GeSi7Sn2 (space group No. 160) was studied in PBEsol, where its ΔE_f equals 0.11 eV per atom.
Within PBEsol, MgCu2Sn2 (space group C2/m) is found to have a ΔE_f of -0.06 eV per atom.